Calculated properties

r²SCAN+D3(BJ) predicts that a neutral B vacancy in AlBNP (space group R3m) (64-atom cell) (remark: doubtful: the moment doesn't fit the electron count, so bands are partly filled on this k-mesh) has a net spin moment of the cell of 0.778 μB and a largest spin moment on one atom of 0.094 μB.